r2SCAN meta-GGA predicts that an O atom (of a hydroxyl; neighbours In at 2.13 Å (which has 6 O), In at 2.27 Å (6 O), In at 2.30 Å (6 O); H at 1.003 Å; 1.0 Å from the defect) at interstitial H (charge +1; as a hydroxyl; nearest metals In at 2.5 Å, In at 2.7 Å, In at 2.7 Å, In at 2.9 Å and In at 3.0 Å) in amorphous In-Ga-O with In:Ga = 3:1 (remark: not checked against measurements; a learned potential made the glass; includes a lasting rearrangement of the glass; without the cell's charged background, about 0.2 eV higher per unit of positive charge; with the core hole its sign may differ) has an O 1s BE shift (initial state only) vs. mean O BE of the defect-free film of 1.05 eV and an initial-state ΔBE(O 1s) vs. the same atom without the defect of 1.70 eV.

r2SCAN meta-GGA gives an O atom (bonded to 1 In, 1 Ga and 1 Zn; 3.78 Å from the defect) at interstitial H (charge +1; as a hydroxyl; nearest metals Zn at 2.7 Å, Zn at 2.7 Å, Zn at 2.7 Å, Zn at 3.5 Å and In at 3.8 Å) in low-density amorphous structure of InGaZnO4 at 5.24 grams per cubic centimetre (remark: not checked against measurements; a learned potential made the glass; without the cell's charged background, about 0.2 eV higher per unit of positive charge; with the core hole its sign may differ) an O 1s BE shift (initial state only) vs. mean O BE of the defect-free film of -0.36 eV and an initial-state ΔBE(O 1s) vs. the same atom without the defect of -0.13 eV.

r2SCAN meta-GGA predicts that an O atom (bonded to 3 In; 3.37 Å from the defect) at interstitial H (charge -1; as a hydroxyl; nearest metals Zn at 2.4 Å, Zn at 2.4 Å, Zn at 2.5 Å, In at 2.8 Å and In at 2.9 Å) in amorphous indium gallium zinc oxide with an atomic ratio of In:Ga:Zn = 3:1:2 (remark: not checked against measurements; a learned potential made the glass; metals trap two of the electrons, and in HSE06 such forms are almost never as stable as charge +1; without the cell's charged background, about 0.2 eV higher per unit of positive charge; with the core hole its sign may differ) has an O 1s BE shift (initial state only) vs. mean O BE of the defect-free film of -0.38 eV and an initial-state ΔBE(O 1s) vs. the same atom without the defect of 0.05 eV.

r2SCAN meta-GGA gives an O atom (bonded to 4 Zn; 3.75 Å from the defect) at interstitial H (charge +1; as a hydroxyl; nearest metals Zn at 2.3 Å, Zn at 2.4 Å, Ga at 2.5 Å, Zn at 2.5 Å and Zn at 2.6 Å) in amorphous Ga-Zn-O with Ga:Zn = 1:2 (remark: not checked against measurements; a learned potential made the glass; without the cell's charged background, about 0.2 eV higher per unit of positive charge; with the core hole its sign may differ) an O 1s BE shift (initial state only) vs. mean O BE of the defect-free film of -0.28 eV and an initial-state ΔBE(O 1s) vs. the same atom without the defect of -0.08 eV.

r2SCAN meta-GGA predicts that an O atom (bonded to 1 In, 1 Ga and 1 Zn; 3.66 Å from the defect) at interstitial H (charge +1; as a hydroxyl; nearest metals Ga at 2.4 Å, In at 2.7 Å, In at 2.7 Å, Ga at 3.0 Å and Zn at 3.3 Å) in amorphous indium gallium zinc oxide with an atomic ratio of In:Ga:Zn = 1:3:2 (remark: not checked against measurements; a learned potential made the glass; without the cell's charged background, about 0.2 eV higher per unit of positive charge; with the core hole its sign may differ) has an O 1s BE shift (initial state only) vs. mean O BE of the defect-free film of -0.29 eV and an initial-state ΔBE(O 1s) vs. the same atom without the defect of 0.15 eV.

r2SCAN meta-GGA predicts that an O atom (bonded to 2 In, 1 Ga and 1 Zn; 3.13 Å from the defect) at an O vacancy holding two H (charge 0; as two H on metals; the missing O was bonded to 1 In, 1 Ga and 1 Zn; nearest metals Zn at 1.5 Å, Ga at 2.0 Å, In at 2.2 Å, Ga at 2.8 Å and Zn at 3.7 Å) in amorphous indium gallium zinc oxide with an atomic ratio of In:Ga:Zn = 2:1:1 (remark: not checked against measurements; a learned potential made the glass; with the core hole its sign may differ) has an O 1s BE shift (initial state only) vs. mean O BE of the defect-free film of 0.13 eV and an initial-state ΔBE(O 1s) vs. the same atom without the defect of -0.07 eV.

r2SCAN meta-GGA predicts that an O atom (bonded to 3 In and 1 Zn; 3.91 Å from the defect) at interstitial H (charge +1; as a hydroxyl; nearest metals In at 2.5 Å, Ga at 2.7 Å, In at 2.7 Å, In at 2.9 Å and Ga at 2.9 Å) in amorphous indium gallium zinc oxide with an atomic ratio of In:Ga:Zn = 2:1:2 (remark: not checked against measurements; a learned potential made the glass; without the cell's charged background, about 0.2 eV higher per unit of positive charge; with the core hole its sign may differ) has an O 1s BE shift (initial state only) vs. mean O BE of the defect-free film of -0.28 eV and an initial-state ΔBE(O 1s) vs. the same atom without the defect of 0.14 eV.

r2SCAN meta-GGA gives an O atom (bonded to 3 In and 1 Ga; 3.76 Å from the defect) at interstitial H (charge -1; as a hydroxyl; nearest metals Ga at 2.5 Å, In at 2.6 Å, In at 2.8 Å, In at 2.9 Å and In at 3.0 Å) in amorphous In-Ga oxide (In:Ga = 1:1) (remark: not checked against measurements; a learned potential made the glass; metals trap two of the electrons, and in HSE06 such forms are almost never as stable as charge +1; includes a lasting rearrangement of the glass; without the cell's charged background, about 0.2 eV higher per unit of positive charge; with the core hole its sign may differ) an O 1s BE shift (initial state only) vs. mean O BE of the defect-free film of 0.28 eV and an initial-state ΔBE(O 1s) vs. the same atom without the defect of -0.14 eV.

r2SCAN meta-GGA gives an O atom (bonded to 1 In and 2 Ga; 3.12 Å from the defect) at interstitial H (charge -1; as H on metal; nearest metals In at 1.9 Å, In at 2.0 Å, Zn at 2.8 Å, In at 2.9 Å and Ga at 3.2 Å) in amorphous In-Ga-Zn oxide (In:Ga:Zn = 1:4:1) (remark: not checked against measurements; a learned potential made the glass; usually not the lowest form at this charge; without the cell's charged background, about 0.2 eV higher per unit of positive charge; with the core hole its sign may differ) an O 1s BE shift (initial state only) vs. mean O BE of the defect-free film of -0.16 eV and an initial-state ΔBE(O 1s) vs. the same atom without the defect of -0.20 eV.

r2SCAN meta-GGA predicts that an O atom (bonded to 2 In, 1 Ga and 1 Zn; 3.93 Å from the defect) at interstitial H (charge -1; as a hydroxyl; nearest metals Ga at 2.2 Å, Zn at 2.2 Å, Ga at 2.5 Å, Zn at 2.6 Å and In at 3.1 Å) in amorphous indium gallium zinc oxide with an atomic ratio of In:Ga:Zn = 4:2:3 (remark: not checked against measurements; a learned potential made the glass; metals trap two of the electrons, and in HSE06 such forms are almost never as stable as charge +1; includes a lasting rearrangement of the glass; without the cell's charged background, about 0.2 eV higher per unit of positive charge; with the core hole its sign may differ) has an O 1s BE shift (initial state only) vs. mean O BE of the defect-free film of 0.15 eV and an initial-state ΔBE(O 1s) vs. the same atom without the defect of -0.12 eV.

r2SCAN meta-GGA predicts that an O atom (bonded to 2 In and 1 Ga; 2.57 Å from the defect) at an O vacancy holding two H (charge 0; as two H on metals; the missing O was bonded to 1 In, 2 Ga and 1 Zn; nearest metals Ga at 1.8 Å, Ga at 2.1 Å, In at 2.1 Å, Zn at 2.6 Å and Zn at 3.6 Å) in amorphous In-Ga-Zn oxide (In:Ga:Zn = 1:2:1) (remark: not checked against measurements; a learned potential made the glass; with the core hole its sign may differ) has an O 1s BE shift (initial state only) vs. mean O BE of the defect-free film of -0.38 eV and an initial-state ΔBE(O 1s) vs. the same atom without the defect of 0.21 eV.

r2SCAN meta-GGA predicts that an O atom (bonded to 2 In and 1 Ga; 2.77 Å from the defect) at an O vacancy holding two H (charge 0; as two H on metals; the missing O was bonded to 4 In; nearest metals In at 2.2 Å, In at 2.2 Å, In at 2.2 Å, In at 2.3 Å and In at 3.7 Å) in amorphous indium gallium zinc oxide with an atomic ratio of In:Ga:Zn = 4:1:1 (remark: not checked against measurements; a learned potential made the glass; includes a lasting rearrangement of the glass; with the core hole its sign may differ) has an O 1s BE shift (initial state only) vs. mean O BE of the defect-free film of 0.24 eV and an initial-state ΔBE(O 1s) vs. the same atom without the defect of 0.08 eV.

r2SCAN meta-GGA gives an O atom (bonded to 4 Zn; 3.06 Å from the defect) at interstitial H (charge -1; as a hydroxyl; nearest metals Zn at 2.4 Å, Zn at 2.5 Å, Zn at 2.5 Å, Zn at 2.6 Å and Zn at 2.7 Å) in amorphous In-Zn-O with In:Zn = 1:5 (remark: not checked against measurements; a learned potential made the glass; metals trap two of the electrons, and in HSE06 such forms are almost never as stable as charge +1; includes a lasting rearrangement of the glass; without the cell's charged background, about 0.2 eV higher per unit of positive charge; with the core hole its sign may differ) an O 1s BE shift (initial state only) vs. mean O BE of the defect-free film of -0.32 eV and an initial-state ΔBE(O 1s) vs. the same atom without the defect of 0.03 eV.

r2SCAN meta-GGA gives an O atom (bonded to 2 Ga and 1 Zn; 3.21 Å from the defect) at an O vacancy holding one H (charge +1; as H on metal; the missing O was bonded to 1 In and 2 Zn; nearest metals Zn at 1.8 Å, Zn at 1.9 Å, In at 2.8 Å, Zn at 2.8 Å and Zn at 3.3 Å) in amorphous indium gallium zinc oxide with an atomic ratio of In:Ga:Zn = 1:1:2 (remark: not checked against measurements; a learned potential made the glass; without the cell's charged background, about 0.2 eV higher per unit of positive charge; with the core hole its sign may differ) an O 1s BE shift (initial state only) vs. mean O BE of the defect-free film of 0.14 eV and an initial-state ΔBE(O 1s) vs. the same atom without the defect of -0.11 eV.

r2SCAN meta-GGA predicts that an O atom (neighbours Ga at 1.95 Å (which has 5 O), In at 2.12 Å (6 O), In at 2.18 Å (6 O), In at 2.18 Å (6 O)) in amorphous In-Ga-Zn oxide (In:Ga:Zn = 3:1:1) (defect-free, quenched sample 3) (remark: not checked against measurements; a learned potential made the glass) has an O 1s BE shift (initial state only) vs. mean O BE of the defect-free film of -0.15 eV.

r2SCAN meta-GGA gives an O atom (bonded to 2 In, 1 Ga and 1 Zn; 3.62 Å from the defect) at interstitial H (charge -1; as a hydroxyl; nearest metals Zn at 2.5 Å, Ga at 2.5 Å, In at 2.8 Å, Zn at 2.8 Å and In at 3.0 Å) in amorphous indium gallium zinc oxide with an atomic ratio of In:Ga:Zn = 2:2:1 (remark: not checked against measurements; a learned potential made the glass; metals trap two of the electrons, and in HSE06 such forms are almost never as stable as charge +1; without the cell's charged background, about 0.2 eV higher per unit of positive charge; with the core hole its sign may differ) an O 1s BE shift (initial state only) vs. mean O BE of the defect-free film of -0.26 eV and an initial-state ΔBE(O 1s) vs. the same atom without the defect of -0.09 eV.

r2SCAN meta-GGA predicts that an O atom (bonded to 1 In and 3 Zn; to 1 In, 1 Ga and 2 Zn without the defect; 3.84 Å from the defect) at an O vacancy (charge 0; the missing O was bonded to 1 In, 1 Ga and 2 Zn; nearest metals Zn at 1.7 Å, In at 1.7 Å, Ga at 2.0 Å, Zn at 2.4 Å and Zn at 3.5 Å) in amorphous indium gallium zinc oxide with an atomic ratio of In:Ga:Zn = 2:1:3 (remark: not checked against measurements; a learned potential made the glass; it may ionize in a larger cell; includes a lasting rearrangement of the glass; with the core hole its sign may differ) has an O 1s BE shift (initial state only) vs. mean O BE of the defect-free film of -0.02 eV and an initial-state ΔBE(O 1s) vs. the same atom without the defect of 0.51 eV.

r2SCAN meta-GGA gives an O atom (bonded to 2 In and 2 Zn; 2.85 Å from the defect) at an O vacancy holding one H (charge -1; as H on metal; the missing O was bonded to 3 In and 1 Zn; nearest metals In at 1.7 Å, In at 2.3 Å, In at 2.5 Å, In at 2.5 Å and Zn at 3.5 Å) in amorphous In-Zn-O with In:Zn = 1:1 (remark: not checked against measurements; a learned potential made the glass; it may ionize in a larger cell; metals trap two of the electrons, and in HSE06 such forms are almost never as stable as charge +1; without the cell's charged background, about 0.2 eV higher per unit of positive charge; with the core hole its sign may differ) an O 1s BE shift (initial state only) vs. mean O BE of the defect-free film of 0.00 eV and an initial-state ΔBE(O 1s) vs. the same atom without the defect of 0.15 eV.

r2SCAN meta-GGA predicts that an O atom (bonded to 1 In and 2 Zn; 2.67 Å from the defect) at an O vacancy (charge +2; the missing O was bonded to 1 In, 2 Ga and 1 Zn; nearest metals Zn at 2.3 Å, In at 2.6 Å, Ga at 2.8 Å, Ga at 2.9 Å and Ga at 3.1 Å) in amorphous indium gallium zinc oxide with an atomic ratio of In:Ga:Zn = 1:3:6 (remark: not checked against measurements; a learned potential made the glass; without the cell's charged background, about 0.2 eV higher per unit of positive charge; with the core hole its sign may differ) has an O 1s BE shift (initial state only) vs. mean O BE of the defect-free film of -0.22 eV and an initial-state ΔBE(O 1s) vs. the same atom without the defect of 0.39 eV.

r2SCAN meta-GGA predicts that an O atom (bonded to 4 In; 2.29 Å from the defect) at interstitial H (charge +1; as a hydroxyl; nearest metals In at 2.5 Å, In at 2.6 Å, In at 2.6 Å, In at 2.9 Å and In at 3.1 Å) in amorphous indium gallium zinc oxide with an atomic ratio of In:Ga:Zn = 10:1:1 (remark: not checked against measurements; a learned potential made the glass; without the cell's charged background, about 0.2 eV higher per unit of positive charge; with the core hole its sign may differ) has an O 1s BE shift (initial state only) vs. mean O BE of the defect-free film of 0.06 eV and an initial-state ΔBE(O 1s) vs. the same atom without the defect of 0.10 eV.

r2SCAN meta-GGA predicts that an O atom (neighbours In at 2.05 Å (which has 4 O), In at 2.07 Å (4 O), In at 2.14 Å (6 O); 2.45 Å from the defect) at an O vacancy holding one H (charge +1; as H on metal; the missing O was bonded to 2 In and 2 Zn; nearest metals In at 2.1 Å, Zn at 2.2 Å, Zn at 2.6 Å, In at 2.6 Å and Zn at 3.3 Å) in amorphous In-Zn-O with In:Zn = 2:1 (remark: not checked against measurements; a learned potential made the glass; without the cell's charged background, about 0.2 eV higher per unit of positive charge; with the core hole its sign may differ) has an O 1s BE shift (initial state only) vs. mean O BE of the defect-free film of 0.36 eV and an initial-state ΔBE(O 1s) vs. the same atom without the defect of 0.47 eV.

r2SCAN meta-GGA predicts that an O atom (bonded to 3 Ga; to 1 In and 2 Ga without the defect; 3.06 Å from the defect) at an O vacancy (charge 0; the missing O was bonded to 1 In and 2 Ga; nearest metals Ga at 1.6 Å, Ga at 1.8 Å, In at 2.2 Å, Ga at 3.2 Å and Ga at 3.5 Å) in amorphous In-Ga-O with In:Ga = 1:2 (remark: not checked against measurements; a learned potential made the glass; with the core hole its sign may differ) has an O 1s BE shift (initial state only) vs. mean O BE of the defect-free film of 0.14 eV and an initial-state ΔBE(O 1s) vs. the same atom without the defect of -0.18 eV.

r2SCAN meta-GGA gives an O atom (bonded to 1 In and 3 Zn; 3.30 Å from the defect) at interstitial H (charge -1; as a hydroxyl; nearest metals Zn at 2.4 Å, Zn at 2.4 Å, In at 2.5 Å, In at 2.6 Å and Zn at 3.4 Å) in amorphous In-Zn-O with In:Zn = 1:3 (remark: not checked against measurements; a learned potential made the glass; it may ionize in a larger cell; metals trap two of the electrons, and in HSE06 such forms are almost never as stable as charge +1; without the cell's charged background, about 0.2 eV higher per unit of positive charge; with the core hole its sign may differ) an O 1s BE shift (initial state only) vs. mean O BE of the defect-free film of 0.27 eV and an initial-state ΔBE(O 1s) vs. the same atom without the defect of 0.06 eV.

r2SCAN meta-GGA gives an O atom (bonded to 1 Ga and 3 Zn; 3.57 Å from the defect) at interstitial H (charge -1; as H on metal; nearest metals Zn at 1.6 Å, Zn at 1.9 Å, Zn at 2.6 Å, Zn at 2.8 Å and Zn at 2.9 Å) in amorphous In-Ga-Zn oxide (In:Ga:Zn = 1:1:4) (remark: not checked against measurements; a learned potential made the glass; usually not the lowest form at this charge; includes a lasting rearrangement of the glass; without the cell's charged background, about 0.2 eV higher per unit of positive charge; with the core hole its sign may differ) an O 1s BE shift (initial state only) vs. mean O BE of the defect-free film of -0.23 eV and an initial-state ΔBE(O 1s) vs. the same atom without the defect of -0.21 eV.

r2SCAN meta-GGA gives an O atom (bonded to 3 In and 1 Ga; 3.71 Å from the defect) at an O vacancy holding one H (charge -1; as H on metal; the missing O was bonded to 2 In and 2 Ga; nearest metals In at 2.0 Å, In at 2.3 Å, Ga at 2.3 Å, Ga at 2.3 Å and In at 2.9 Å) in amorphous indium gallium zinc oxide with an atomic ratio of In:Ga:Zn = 3:2:1 (remark: not checked against measurements; a learned potential made the glass; it may ionize in a larger cell; metals trap two of the electrons, and in HSE06 such forms are almost never as stable as charge +1; without the cell's charged background, about 0.2 eV higher per unit of positive charge; with the core hole its sign may differ) an O 1s BE shift (initial state only) vs. mean O BE of the defect-free film of 0.06 eV and an initial-state ΔBE(O 1s) vs. the same atom without the defect of -0.24 eV.

r2SCAN meta-GGA gives an O atom (bonded to 1 In and 2 Zn; 2.53 Å from the defect) at an O vacancy holding two H (charge 0; as two H on metals; the missing O was bonded to 4 In; nearest metals In at 2.3 Å, In at 2.6 Å, In at 2.6 Å, In at 2.8 Å and Zn at 3.0 Å) in amorphous In-Zn-O with In:Zn = 1:2 (remark: not checked against measurements; a learned potential made the glass; with the core hole its sign may differ) an O 1s BE shift (initial state only) vs. mean O BE of the defect-free film of 0.08 eV and an initial-state ΔBE(O 1s) vs. the same atom without the defect of -0.12 eV.

r2SCAN meta-GGA gives an O atom (bonded to 1 Ga and 3 Zn; 3.30 Å from the defect) at interstitial H (charge -1; as a hydroxyl; nearest metals Zn at 2.5 Å, Ga at 2.6 Å, Zn at 2.6 Å, Zn at 2.6 Å and Zn at 2.6 Å) in amorphous Ga-Zn-O with Ga:Zn = 1:1 (remark: not checked against measurements; a learned potential made the glass; it may ionize in a larger cell; metals trap two of the electrons, and in HSE06 such forms are almost never as stable as charge +1; includes a lasting rearrangement of the glass; without the cell's charged background, about 0.2 eV higher per unit of positive charge; with the core hole its sign may differ) an O 1s BE shift (initial state only) vs. mean O BE of the defect-free film of -0.03 eV and an initial-state ΔBE(O 1s) vs. the same atom without the defect of -0.09 eV.

r2SCAN meta-GGA gives an O atom (bonded to 3 In; 3.21 Å from the defect) at an O vacancy (charge +2; the missing O was bonded to 4 In; nearest metals In at 2.1 Å, In at 2.2 Å, In at 2.9 Å, In at 3.0 Å and In at 3.9 Å) in amorphous In2O3 (a-In2O3) (remark: not checked against measurements; a learned potential made the glass; without the cell's charged background, about 0.2 eV higher per unit of positive charge; with the core hole its sign may differ) an O 1s BE shift (initial state only) vs. mean O BE of the defect-free film of 0.30 eV and an initial-state ΔBE(O 1s) vs. the same atom without the defect of 0.20 eV.